First-principles data

Q: What does HSE06+BSE give for Mg3Ge2ZnO6 in Pm?
A: The BSE refractive index at 589 nm is 2.326.

Task: estimate the r²SCAN result for Ge2Si in I41/amd (biaxially strained by +2% in the (110) plane).
Answer: calculated direct gap Eg,dir 0.669 eV